interstitial H at the Σ5 (310)[001] symmetric tilt grain boundary in CsCl-type NiAl, 1.29 solute atoms per nm² | LAK + Landauer transport (remark: the same calculation in r2SCAN missed its lab check on pure metals' clean boundaries) | specific resistance added to the clean boundary's 0.025 fΩ m² | specific resistance 0.619 fΩ m² | mean electron reflection probability 38.2 % | Landauer conductance per area 0.6167 ×10¹⁵ S/m²
W (Im-3m), free-standing 3.01 nm thick (100) film, 19 atomic layers, 300 K, current along [001] | r2SCAN (remark: not checked against measurements) | ballistic conductance per width 27.3 G₀/nm | ballistic conductance per cross-sectional area 0.703 ×10¹⁵ S/m² | ratio to the bulk's ballistic conductance per area 0.803 | ratio to the bulk's conductivity (at the same constant relaxation time) 0.430
wurtzite GaN, point defect Er_Ga, neutral, defect concentration 1 × 10²⁰ cm⁻³ | r²SCAN + T-matrix and Boltzmann transport (remark: this method missed its lab check) | mean phonon-defect scattering rate from the mass change alone (1 THz) 0.099 ns⁻¹ | mean phonon-defect scattering rate from the mass change alone (1.5 THz) 0.60 ns⁻¹ | mean phonon-defect scattering rate from the mass change alone (2 THz) 2.6 ns⁻¹ | mean phonon-defect scattering rate from the mass change alone (3 THz) 41 ns⁻¹ | mean phonon-defect scattering rate from the mass change alone (4 THz) 87 ns⁻¹ | mean phonon-defect scattering rate from the mass change alone (6 THz) 30 ns⁻¹
adsorbed CH₃CH(CH₃)CH₂CH(CH₃)CH₃ on Ru(101̄1) | rev-vdW-DF2 (remark: this method missed its lab check) | adsorption energy (negative if bound) -0.80 eV | formation energy (against CH4(g) and H2(g)) 2.95 eV
the reaction Al(EtCp)Cl* → AlCl* + (EtCp)* on Al/Co-terminated CoAl(110) | optB88-vdW//rev-vdW-DF2 (remark: the same calculation in rev-vdW-DF2 missed its lab check) | activation barrier from the adsorbed reactant 0.47 eV
capacitor stack at 0 V (film: wurtzite Al₀.₆₇Sc₀.₃₃N (0001), both electrodes: W-terminated WN (0001)), 8 cation planes thick, ordered alloy with zigzag chains of the rarer cation, NiAs-type WN strained to fit the film, abrupt single-domain model, planes counted from the interface that the polarization points away from | r²SCAN+rVV10 (remark: not checked against measurements) | density of states at the Fermi level in cation plane 7 0.014 per eV per cation | density of states at the Fermi level in cation plane 8 0.10 per eV per cation
a-InZnO (In:Zn = 5:1), O atom (bonded to 3 In and 1 Zn; 3.17 Å from the defect) at an O vacancy holding one H (charge +1; as H on metal; the missing O was bonded to 3 In; nearest metals In at 2.1 Å, In at 2.3 Å, In at 2.5 Å, In at 3.1 Å and In at 3.2 Å) | LAK on r²SCAN geometries (remark: such values missed their lab check; a learned potential made the glass) | quadrupole coupling C_Q of ¹⁷O 1.33 MHz
mono-H-terminated Si(100)-(2×1) (one H bonded to each dimer atom), etch step (*Si)2(*SiH)SiF + HF(g) → (*Si)2SiF2 + *SiH2 (HF breaking the Si-Si dimer bond), 1.18 nm² slab cell | ωB97M-V//r²SCAN+rVV10 (remark: r2SCAN+rVV10 missed its lab check on barriers) | activation barrier (from the adsorbed state) 1.61 eV | transition-state energy (relative to the separated reactants) 1.23 eV | reverse barrier 2.87 eV
uncovered Ru(0001) compared with a SiOCH surrogate, methylated amorphous SiO₂ carrying 2.8 Si-bound CH₃ and 1.4 OH per nm², initial uptake of bis(cyclopentadienyl)ruthenium after the inhibitor (dimethylamino)trimethylsilane (100 Pa; a layer with a one-molecule gap in each cell wherever it stays, which leaves SiOCH with none), at 10 Pa precursor | transition-state theory on rev-vdW-DF2//r²SCAN+rVV10 (no better than guessing on published processes) (remark: this method missed its lab check on sticking probabilities; first steps on ideal surfaces, not a film's selectivity; one patch of a glass that a learned potential made; the slab may have a lower form; this approach missed its lab check on selectivity; uptake on Ru(0001) may be too high; uptake on SiOCH may be too low) | log10 of the uptake rate on Ru(0001) over that on SiOCH (150 °C) 22.7 | log10 of the uptake rate on Ru(0001) over that on SiOCH (250 °C) 18.3 | log10 of the uptake rate on Ru(0001) over that on SiOCH (350 °C) 15.5
indium-doped wurtzite GaN (41.7% of cation sites), zero external stress, random alloy modelled by one Ga₂₈In₂₀N₄₈ SQS | r2SCAN (remark: the same calculation in r2SCAN+rVV10 missed its lab check) | optical permittivity perpendicular to c 6.38 | optical permittivity along c 6.59
α-Ga2O3 (R-3c), Mn on Ga's site | r²SCAN with HSE06 band edges (remark: such peaks were too low in GaN; this method missed its lab check on levels) | emission peak if radiative (hole capture at charge 0) 1.89 eV
Fe (Im3̄m), H interstitial at the 1/2⟨111⟩ edge dislocation, dislocation with b = 1/2⟨111⟩ lying along ⟨112⟩ in the (110) slip plane, defect–image distance 7.0 Å along the line | RPBE (remark: the same calculation in r2SCAN missed its lab check; functionals differ widely in iron) | binding energy to the dislocation (positive if they attract) 0.31 eV